formula & symmetry & system & theory & remark & DOS near E$_{F}$ (about ±0.2 eV) [states/eV per atom] \\
\hline
PtPdGeSi & Pmn2$_{1}$, #31 & - & PBE & - & 0.254 \\
BN & - & (110) thin film, about 9 Å thick, with In for the outermost B & PBEsol & - & 0.237 \\
ordered HfS$_{0.5}$Se$_{0.5}$Te & Pm, #6 & 2D form, 2 layers & PBE+D3(BJ) & - & 0.185 \\
L12 HfAl3 & Pm-3m & (111) surface, 11.7 Å film & PBE & - & 0.311 \\
NiAl$_{2}$ (001) & Immm, #71 & 8.0 Å film & PBEsol & - & 0.568 \\
LaSbTe & P4/nmm & (100) surface, 10.9 Å film & PBE & doubtful & 0.440 \\
HfPtSe$_{2}$Te$_{2}$ & Pm, #6 & - & optB88-vdW & - & 0.143 \\
TiSi$_{2}$ & - & (001) thin film, about 7 Å thick, with Ta for the outermost Si & PW91 & - & 1.117 \\
NbAsP & - & (100) thin film, about 8 Å thick (on the ordered crystal's own axes), with Ge for the outermost As & r2SCAN & - & 0.435 \\
AgInSn & Amm2 & (010) surface, 3.5 Å film & PBEsol & - & 0.641 \\
Cu3Au-type Cu$_{3}$Pt & - & - & RPBE & - & 0.433 \\
InAuCuSb (11$\bar{2}$0) & P3m1, #156 & 8.6 Å film & PBEsol & - & 0.541 \\